According to r2SCAN meta-GGA, B on N's site in ScAl7N8 (Cm) (an ordered alloy, on the 2a site with 4 Al neighbours at a mean 1.94 Å) has a d_min(B–N), q = +6 of 1.46 Å, a B displacement from the ideal lattice site, charge state +6 of 2.29 Å, a d_min(B–N), q = +5 of 1.47 Å, a B displacement from the ideal lattice site, charge state +5 of 2.27 Å and a B displacement from the ideal lattice site, charge state +4 of 2.20 Å.